crystal  case  method  remark  d(C_ads–Ta_surf), shortest [Å]  d(Ru_ads–N_surf), shortest [Å]  maximum Ru-C bond strain in the molecule on adsorption [%]  q_Bader of the adsorbed molecule [e]
bare cubic TaN(100), distorted  bis(2,4-dimethylpentadienyl)ruthenium adsorbed, 1.54 nm² cell  r2SCAN+rVV10  includes a rearrangement of the surface; its electronic state is in doubt; the adsorbed molecule has a nearly broken bond; the ideal slab's distortion is peculiar to this cell  2.18  2.07  109  -2.19